Computed values

The band of the Hf-O stretch of OH bonded to Hf (mixed with the motion of the slab's own bonds; the highest in wavenumber of 3 such; one mode per cell) at the reacting site before the step Hf-O-H* + GaMe3 → Hf-O-GaMe2* + CH4 (earlier: HfCl4 binds at O-H and loses Cl as HCl, then H2O replaces the grafted group's Cl with OH, releasing HCl (three times)) on SiO2(101) (α-cristobalite, 4.9 single silanols/nm²) (1.6 nm² cell) was studied in r2SCAN+rVV10 (remark: such values missed their lab check in r2SCAN+rVV10; less sure, as it couples to atoms that were held), where its wave number (harmonic) equals 702 1/cm and its harmonic freq. (deuterated, H → D) equals 677 1/cm.